Computed values

[r²SCAN+U+rVV10] Rb2WCl6 [C2/m]: root mean square displacement (RMSD) of Cl along the crystallographic a axis at 298 K = 0.185 angstrom, b-axis RMS displacement of Cl at 298 K = 0.170 angstrom, rms vibrational amplitude of chlorine in the c direction at 298 K = 0.176 angstrom
[r2SCAN] Na2Cr2TiS6 [C2/m]: rms atomic displacement of sodium per Cartesian direction at 0 K = 0.072 angstrom, rms atomic displacement of chromium per Cartesian direction at 0 K = 0.044 angstrom, rms atomic displacement of titanium per Cartesian direction at 0 K = 0.052 angstrom, rms atomic displacement of sulfur per Cartesian direction at 0 K = 0.050 angstrom
[r²SCAN with spin–orbit coupling] Rb3As (trirubidium arsenide) [P63/mmc], electrons in the conduction band (remark: The undoped crystal's own electrons and holes change the coefficient by 10 μV/K or more up to 10¹⁸ per cm³ at 300 K, up to 10¹⁹ at 600 K and up to 10¹⁹ at 900 K, and the second set's often at heavier doping and lower temperature too. Those values hang on the gap, and on giving electrons and holes the same relaxation time. r2SCAN usually makes a gap too narrow. HSE06 gives these bands a gap of 0.39 eV): thermopower at room temperature for a doping level of 1e+18 cm⁻³ = -230 uV/K, thermopower at room temperature for a doping level of 1e+19 cm⁻³ = -96 uV/K, thermopower at room temperature for a doping level of 1e+20 cm⁻³ = -30 uV/K
[r2SCAN] Y2IrO6 [P21/c], at 600 K: κL,a = 2.1 W/(m·K), LTC along the b-axis = 2.5 W/(m·K), κph ∥ c = 1.5 W/(m·K)
[r2SCAN] EuBi2S4 [Pnma]: root mean square displacement (RMSD) of Eu along the crystallographic a axis at 298 K = 0.135 angstrom, b-axis RMS displacement of Eu at 298 K = 0.093 angstrom, rms vibrational amplitude of europium in the c direction at 298 K = 0.120 angstrom, root mean square displacement (RMSD) of Bi along the crystallographic a axis at 298 K = 0.118 angstrom, b-axis RMS displacement of Bi at 298 K = 0.108 angstrom, rms vibrational amplitude of bismuth in the c direction at 298 K = 0.133 angstrom
[r2SCAN] Zr6C3N2 [C2/m]: Zr-projected mean phonon frequency = 209 cm-1, C-projected mean phonon frequency = 549 cm-1, N-projected mean phonon frequency = 454 cm-1
[r2SCAN] Dy2W3O12 (dysprosium(III) tungstate) [C2/c]: electronic dielectric constant = 3.89, ε0 − ε∞ = 6.88, index of refraction (n) = 1.97, birefringence Δn = 0.048, reflectivity below the band gap = 0.107, electronic polarizability volume = 26.7 Å³ per formula unit
[r2SCAN] Li2BeSiS4 [I-4], at 600 K: κL along a in a single 100 nm grain = 4.5 W/(m·K), grain-interior phonon thermal conductivity parallel to b at 100 nm grain size = 4.5 W/(m·K), grain-interior phonon thermal conductivity parallel to c at 100 nm grain size = 4.9 W/(m·K)
[PBEsol with spin–orbit coupling] LaBiS [P4/nmm]: superconducting critical temperature Tc at μ* = 0.10 = 0.00 K, superconducting critical temperature Tc at μ* = 0.16 = 0.00 K
[r²SCAN+rVV10] C14H10MnN6Ni [C2/m] (remark: has imaginary modes; without LO-TO splitting): top zone-centre optical mode = 3195 cm-1
[HSE06 with spin–orbit coupling] Si7C [P-43m]: intrinsic carrier concentration at room temperature = 1.3e+17 cm^-3, intrinsic carrier concentration at 600 K = 2.8e+18 cm^-3, intrinsic carrier concentration at 900 K = 1.1e+19 cm^-3
[r²SCAN and r²SCAN+rVV10] Tm2MgSe4 spinel: static dielectric constant = 12.1
[r2SCAN] MnCrVSe4 [Cm], at 300 K (remark: metallic, and in good metals electrons carry most of the heat; the lattice part leaves out scattering by electrons, so may be too high): lattice thermal conductivity κL = 3.2 W/(m·K), lattice contribution to thermal conductivity in the isotopically pure limit = 3.3 W/(m·K), phonon thermal conductivity for a grain size of 100 nm = 2.4 W/(m·K), lattice component of thermal diffusivity = 1.7 mm²/s, volumetric heat capacity at constant volume = 1.94 MJ/(m³ K), heat-capacity-weighted anharmonic linewidth-to-frequency ratio in percent = 1.7
[r2SCAN] SrAg2RuF8 [P2/m]: rms atomic displacement of silver per Cartesian direction at 298 K = 0.140 angstrom, rms atomic displacement of strontium per Cartesian direction at 298 K = 0.112 angstrom, rms atomic displacement of ruthenium per Cartesian direction at 298 K = 0.096 angstrom, rms atomic displacement of fluorine per Cartesian direction at 298 K = 0.135 angstrom
[r²SCAN with spin–orbit coupling] CaTi5O11 [Pnma], electrons in the conduction band: thermopower at 900 K for a doping level of 1e+18 cm⁻³ = -802 uV/K, thermopower at 900 K for a doping level of 1e+19 cm⁻³ = -604 uV/K, thermopower at 900 K for a doping level of 1e+20 cm⁻³ = -406 uV/K, thermopower at 900 K for a doping level of 1e+21 cm⁻³ = -209 uV/K
[r²SCAN+rVV10 and r²SCAN] Ba4SbAsO [I4mm]: largest longitudinal piezoelectric stress constant = 0.40 C/m2, highest longitudinal piezoelectric charge constant d = 7.9 pC/N, largest shear piezoelectric modulus d = 7.4 pC/N, hydrostatic d coefficient magnitude = 2.8 pC/N, piezoelectric voltage constant g33 maximized over crystal orientation = 53.1 mV m/N, max. coupling kt² = 1.6 %